{"formula": "Hf2CN", "sg": "R-3m", "xc": "r²SCAN", "volumetric mass density [g/cm3]": 13.19, "decomposition energy (negative if stable) [meV per atom]": 9, "cohesive energy per atom [eV/atom]": 7.84, "N(EF) [per eV per atom]": 0.22}
{"formula": "disodium oxide", "sg": "Fm-3m", "xc": "HSE", "calculated direct gap Eg^dir [eV]": 3.54}
{"formula": "Fe2Co3Al", "sg": "P-3m1", "xc": "r²SCAN", "largest atomic magnetic moment [μB]": 3.00, "saturation magnetisation μ_0M_s [T]": 1.71, "unsigned degree of spin polarisation at EF [%]": 100, "E(lowest non-FM order) − E(FM) [meV per magnetic atom]": 142}
{"formula": "Sc2NbNi9", "sg": "P4/mmm", "case": "(001) facet", "xc": "r²SCAN", "γ_surf [J/m²]": 2.17}
{"formula": "Ca4Hf3O10", "sg": "Cmce", "xc": "r2SCANh", "magnetic moment per atom [Bohr magnetons per atom]": 0.00}
{"formula": "Sr2PtH6", "sg": "I4/mmm", "xc": "r²SCAN", "atomic volume [Å3/atom]": 13.8}
{"formula": "chalcopyrite BeGeAs2", "xc": "r²SCAN", "atomic volume [Å3/atom]": 19.8}
{"formula": "Li2BiS3", "sg": "P-1", "xc": "r²SCAN", "volumetric mass density [g/cm3]": 4.05, "decomposition energy (negative if stable) [meV per atom]": 46, "cohesive energy per atom [eV/atom]": 3.28}
{"formula": "LaMnB", "sg": "P4/nmm", "case": "(001) facet", "xc": "r²SCAN", "vacuum work function [eV]": 3.07}
{"formula": "Cd3ZnSe4", "sg": "P-43m", "case": "(331) facet", "xc": "r2SCAN+rVV10", "γ_surf [J/m²]": 0.61}
{"formula": "TlSr2IrO6", "sg": "P-1", "xc": "r²SCAN", "E_f [eV/atom]": -1.78}
{"formula": "CdI2-type zirconium(IV) selenide", "xc": "HSE", "calculated energy band gap [eV]": 0.96, "observed": "band gap = 1.1 eV (1T)"}